## gaseous Se(NHMe)2, name: bis(methylamido)selenium
ωB97X-D3(BJ) results
ZPVE: 2.995 eV

## non-crystalline Si3N4 with 4.3 surface NH2 and 4.3 surface NH per square nanometer, reaction [C4H10O3Si]H* + Hf(NMe2)4 → [C4H10O3Si]Hf(NMe2)3* + HNMe2 (Hf(NMe2)4 = tetrakis(dimethylamido)hafnium) at a full inhibitor layer of butyltrihydroxysilane (bound by Si(nBu)(OH)3 + NH2* → SiC4H11O3* + NH3; 3.4 per nm²), at a gas pressure of 10 Pa, in a 1.16 nm² simulation cell
transition-state theory on r2SCAN+rVV10 results
remark: not checked against measurements; its edge-sharing tetrahedra may be unusually reactive; one patch of a glass that a learned potential made; the slab has a lower form; with estimated vibrations
base-10 logarithm of the per-site net rate in s⁻¹ at 150 °C, assuming no competing reactions: -3.9
base-10 logarithm of the per-site net rate in s⁻¹ at 250 °C, assuming no competing reactions: -4.5
base-10 logarithm of the per-site net rate in s⁻¹ at 350 °C, assuming no competing reactions: -4.8

## pristine Cu(111), reaction Mo(MeCp)(CO)2(NO) → C8H6MoNO3* + H* (by C-H scission; Mo(MeCp)(CO)2(NO) = dicarbonyl(methylcyclopentadienyl)(nitrosyl)molybdenum), at a gas pressure of 10 Pa, in a 0.88 nm² simulation cell
transition-state theory on optB88-vdW//r2SCAN+rVV10 results
remark: r2SCAN+rVV10 missed its lab check on sticking probabilities; a lower path may exist; assumes that the H is carried off; with estimated vibrations
base-10 logarithm of the per-site net rate in s⁻¹ at 150 °C, assuming no competing reactions: -10.7
base-10 logarithm of the per-site net rate in s⁻¹ at 250 °C, assuming no competing reactions: -9.0
base-10 logarithm of the per-site net rate in s⁻¹ at 350 °C, assuming no competing reactions: -7.9
base-10 logarithm of the per-site net rate in s⁻¹ at 450 °C, assuming no competing reactions: -7.0

## Pt at the coincidence boundary between Cu (111) and Ru (0001), 1 solute per 0.72 nm², 13:12 surface unit cell match, twist angle 16.1°, Ru strain -2.7% and -2.7%
GGA-PBEsol results
remark: the same calculation in r2SCAN missed its lab check; an idealized interface, with no sites tried inside the Ru; the conductor would break within itself first
Rice-Wang change in cleavage work per impurity atom (negative when embrittling), impurity left on the Cu side of the cleaved interface: -0.17 eV

## polar orthorhombic ZrO2 (Pca21) with clustered Ge dopants on 12.5% of the cation sites, fully relaxed Zr28Ge4O64 supercell
r2SCAN+rVV10 results
Z*(Ge), mean: 4.53 e
Z*(Zr), mean: 5.35 e
Z*(O), mean: -2.62 e

## free-standing (-111) slab of monoclinic (P21/c) Hf0.5Zr0.5O2 with 8 cation layers, alternating Hf and Zr planes, 4 H2O adsorbed per 44 Å² cell on each surface
LDA on r2SCAN+rVV10 geometries results
remark: the same calculation in r2SCAN+rVV10 missed its lab check
specific surface energy (mean of both faces, relative to the crystal and free H2O at 0 K): -0.83 J m⁻²
average adsorption energy E_ads per H2O molecule, referenced to the clean slab (negative if favourable): -1.492 eV

## TaCp adsorbed on Si-terminated TaSi2(10-12)
optB88-vdW//rev-vdW-DF2 results
remark: the same calculation in rev-vdW-DF2 missed its lab check
formation energy E_f with respect to solid tantalum and gaseous CH4 and H2: 3.64 eV

## the aqueous conversion of [Cu(C5H8NO2)(H2O)] (distorted T-shaped, singlet, ligand bound by 1 amine N and 1 carboxyl O) to [Cu(C5H8NO2)(H2O)3] (seesaw, singlet, ligand bound by 1 amine N), balanced by liquid water; ligand, in any protonation state: L-prolinate
LC-ωPBE-D3(BJ)/SMD//B3LYP-D4 with no outer waters results
remark: not checked against measurements
standard Gibbs free energy change at 25 °C: 37.1 kJ mol⁻¹

## pseudomorphic Re/Fe(100)
r2SCAN+rVV10 results
epitaxial strain relative to fcc (100) at the same volume per atom (positive = tensile): 4.1 %

## alpha-Ga2O3, interstitial Mo atom (Mo_i)
HSE results
remark: a lower state may be missing; less sure for a partly filled d or f shell; the host's gap may be too narrow; the guest may have taken a host atom's site; this method missed its lab check
trap level E_t − E_v (4+/5+): 1.80 eV
trap depth E_c − E_t (4+/5+): 2.83 eV
trap level E_t − E_v (3+/4+): 2.64 eV
trap depth E_c − E_t (3+/4+): 2.00 eV
trap level E_t − E_v (2+/3+): 3.56 eV
trap depth E_c − E_t (2+/3+): 1.08 eV

## glassy In2O3, In atom (bonded to 6 O at 2.03 to 2.39 Å), non-defective cell, melt-quench realization 3
r2SCAN with semicore states results
remark: such values missed their lab check, which had only other elements; a learned potential made the glass
QCC C_Q for In-115: -339 MHz

## NH4⁺-assisted Si–O cleavage by aqueous HF2⁻ in the Si(OH)F2-OSi(OH)3 model of SiO2, with 3 extra water molecules treated explicitly, 1 mol L⁻¹ preassembled etchant, via an associative pathway
r2SCAN-D4/SMD//B3LYP-D4 results
remark: this method missed its lab check
relative Gibbs energy of the pre-reactive complex (25 °C, separated reactants as zero): -4.7 kJ mol⁻¹
Gibbs energy of activation Δ‡G for TS1 measured from the isolated reactants (formation of the Si-F bond, 25 °C): 10.7 kJ mol⁻¹
ΔG of the first intermediate (adduct) vs. separated reactants at 25 °C: -13.6 kJ mol⁻¹
G_rel of the second TS (H transfer and Si–F bond formation, 25 °C, zero at the isolated reactants): 19.2 kJ mol⁻¹
Gibbs free energy of the second intermediate (adduct) relative to the separated reactants at 25 °C: 3.3 kJ mol⁻¹
G_rel of the 3rd intermediate (adduct, T = 25 °C, zero at isolated reactants): -6.1 kJ mol⁻¹